First-principles data

## Ge(111):H, reaction SiH3(g) + H* → SiH4(g) (abstraction by a radical) at a surface Ge atom, 1.25 nm² cell
r2SCAN+rVV10 results
remark: not checked against measurements
reaction energy from separated reactants to separated products: -0.83 eV